Computed values

Formula & System & Functional & Remark & Energy as a hydroxyl beside two trapped electrons less that as a hydride (charge -1) [eV] \\
\hline
a-In-Ga-Zn-O (In:Ga:Zn = 1:2:1) containing an H_i defect & site mean & DD-PBE0 & a learned potential made the glass; not checked against measurements; some of its traps are shallow in r2SCAN, and may ionise in a larger cell & -0.24 \\
H_i in a-In-Zn-O (In:Zn = 1:3) & site mean & HISS & a learned potential made the glass; not checked against measurements; some of its traps are shallow in r2SCAN, and may ionise in a larger cell & 0.06 \\
interstitial H in amorphous In-Ga-Zn oxide (In:Ga:Zn = 2:2:1) & mean over sites & r2SCAN & a learned potential made the glass; not checked against measurements; some of its traps are shallow in r2SCAN, and may ionise in a larger cell & -0.51 \\
a-In-Ga-Zn-O (In:Ga:Zn = 3:1:2) containing an H_i defect & site mean & HISS & a learned potential made the glass; not checked against measurements; some of its traps are shallow in r2SCAN, and may ionise in a larger cell & -0.02 \\
H_i in a-In-Ga-O (In:Ga = 3:1) & site mean & HISS & a learned potential made the glass; not checked against measurements; some of its traps are shallow in r2SCAN, and may ionise in a larger cell & -0.39 \\
interstitial H in amorphous In-Zn oxide (In:Zn = 1:2) & mean over sites & HISS & a learned potential made the glass; not checked against measurements; some of its traps are shallow in r2SCAN, and may ionise in a larger cell & -0.07 \\
H_i in a-Ga-Zn-O (Ga:Zn = 1:2) & site mean & r2SCAN & a learned potential made the glass; not checked against measurements; some of its traps are shallow in r2SCAN, and may ionise in a larger cell & -0.08 \\
H_i in a-In-Ga-O (In:Ga = 1:2) & site mean & HSE06 & a learned potential made the glass; not checked against measurements; some of its traps are shallow in r2SCAN, and may ionise in a larger cell & -0.34 \\
a-In-Ga-Zn-O (In:Ga:Zn = 4:1:1) containing an H_i defect & site mean & r2SCAN & a learned potential made the glass; not checked against measurements; some of its traps are shallow in r2SCAN, and may ionise in a larger cell & -0.48 \\
H_i in a-Ga-Zn-O (Ga:Zn = 2:1) & site mean & HSE06 & a learned potential made the glass; not checked against measurements; some of its traps are shallow in r2SCAN, and may ionise in a larger cell & -0.16 \\
a-In-Ga-Zn-O (In:Ga:Zn = 1:1:4) containing an H_i defect & site mean & HSE06 & a learned potential made the glass; not checked against measurements; some of its traps are shallow in r2SCAN, and may ionise in a larger cell & -0.45 \\
H interstitial defect in amorphous In$_2$O$_3$ & site mean & r2SCAN & a learned potential made the glass; not checked against measurements; some of its traps are shallow in r2SCAN, and may ionise in a larger cell & -0.66 \\